{"compound": "HfTiZr2O8", "space_group": "I-42m", "method": "GW (G0W0 from PBE)", "calculated Eg^dir [eV]": 5.454}
{"compound": "Ni4HfZrSi4", "space_group": "Cmmm", "system": "-0.5% uniaxial strain parallel to [010]", "method": "DFT-PBEsol", "first-shell Zr bond distance (max.) [Å]": 3.034, "mean strain normal to the load axis [%]": 0.199}